{"formula": "CaCu2In", "sg": "Fm-3m", "xc": "r²SCAN-L", "volume [Å³/atom]": 19}
{"formula": "LiCd2GaO4", "sg": "I-42m", "xc": "hybrid DFT (HSE06)", "volume [Å³/atom]": 14}
{"formula": "B3 BeSe", "xc": "GFN1-xTB (tight binding)", "volume [Å³/atom]": 17}
{"formula": "GaInP2", "sg": "C2/m", "xc": "DFT-PBEsol", "volume [Å³/atom]": 23}
{"formula": "In5Ga2P5As2", "sg": "R3m", "xc": "DFT-PBEsol", "volume [Å³/atom]": 25}
{"formula": "Hf2S", "sg": "P63/mmc", "case": "+1.2% [11-20] uniaxial strain", "xc": "DFT-PBEsol", "volume [Å³/atom]": 19}
{"formula": "Au5GaSb", "sg": "P4/mmm", "xc": "vdW-DF2", "volume [Å³/atom]": 23}
{"formula": "Sr2P", "sg": "Pnnm", "xc": "DFT (r2SCAN)", "volume [Å³/atom]": 39}
{"formula": "CrFe4Pd", "sg": "F-43m", "xc": "PET-OMat-S (machine-learned potential)", "volume [Å³/atom]": 13}
{"formula": "Nb4CP2N", "sg": "P-3m1", "xc": "DFT (r2SCAN)", "volume [Å³/atom]": 14}
{"formula": "Hf3Al4B2", "sg": "R32", "xc": "LAK", "volume [Å³/atom]": 15}
{"formula": "BaPb2SrO4", "sg": "Cmmm", "xc": "DFT-PBEsol", "volume [Å³/atom]": 18}
{"formula": "Mg2SnO4", "sg": "Cmc21", "xc": "DFT-PBEsol", "volume [Å³/atom]": 11}
{"formula": "YCu4Si2", "sg": "I4/mmm", "xc": "PET-OMat-S (machine-learned potential)", "volume [Å³/atom]": 14}
{"formula": "Ba4Pt2ZnCuSb4", "sg": "Imm2", "case": "-1% [001] uniaxial strain", "xc": "hybrid DFT (HSE06)", "volume [Å³/atom]": 30}
{"formula": "ReRh2", "sg": "Cmcm", "xc": "hybrid DFT (HSE06)", "volume [Å³/atom]": 14}